crystal  symmetry  method  magnetic moment per atom [Bohr magnetons per atom]
O6 Sc3 Y1  Ia-3, cubic  PBEsol  0.00